Computed values

Formula, Space group, Case, Functional, "Near-Fermi-level density of states (DOS, window half-width ≈ 0.4 eV) [states/eV per atom]"
Ru₃Pt₄NiAl₄, "Cm, monoclinic", "Pb on the Pt site (next to 3 Al and 5 Ru), 1 in 12", HSEsol, 0.474
Zr5Ti3N8, P4/mmm, "W substituting for Zr (site 1 of 3), 20% W", hybrid DFT (HSE06), 0.328